First-principles data

## gaseous Bi(NMe2)3
PBE0-D3(BJ) results
Bi-N bond length (central atom to ligand): 2.137 Å
intrinsic atomic orbital charge on the central Bi: 1.09 e
q(Bi) of the central atom from Bader analysis: 1.47 e

## gaseous Bi(NH2)2⁻, singlet, anion of: diamidobismuth
ωB97X-D3(BJ) results
Bi–N distance (center to ligand): 2.212 Å
θ(N–Bi–N): 100 °

## gaseous Bi(NMe2)2⁻, singlet, anion of: bis(dimethylamido)bismuth
ωB97X-D3(BJ) results
Bi–N distance (center to ligand): 2.195 Å
θ(N–Bi–N): 99 °

## gaseous Bi(NMe2)
PBE0-D3(BJ) results
remark: a ground state's spin is unsure
Bi-N bond length (central atom to ligand): 2.121 Å
intrinsic atomic orbital charge on the central Bi: 0.28 e
q(Bi) of the central atom from Bader analysis: 0.44 e

## gaseous Bi(NH2)3, name: triamidobismuth
ωB97X-D3(BJ) results
Bi–N distance (center to ligand): 2.121 Å
θ(N–Bi–N): 91 °